Calculated properties

## amorphous SiO$_2$ (4.1 F nm⁻²), top Si atom (originally bonded to 3 O and 1 F) carrying 1 Br (the surface has 1 F fewer), surface unit cell of 1.45 nm²
r²SCAN+rVV10 results
remark: one patch of a glass that a learned potential made
q$_{Bader}$(Si): 3.25 e
outward displacement of the Si atom: 0.02 Å
shortest bond distance from the Si atom to the surface: 1.61 Å
number of unbroken bonds between the Si atom and the surface: 3